DFT results

With PBE0-D3(BJ)//ωB97X-D3(BJ), we obtain for the gas-phase dissociative ionization e⁻ + LuMe3 → LuMe2⁺ + CH3 + 2 e⁻ (remark: not checked against measurements) a thermochemical onset at 0 K of 8.66 eV.
Calculations on the gas-phase ion-pair dissociation e⁻ + TaF<sub>5</sub>(C<sub>2</sub>H<sub>4</sub>) → TaF<sub>4</sub>(C<sub>2</sub>H<sub>4</sub>)⁺ + F⁻ + e⁻ with r2SCAN-D4//ωB97X-D3(BJ) (remark: not checked against measurements) yield a thermochemical onset at 0 K of 9.69 eV.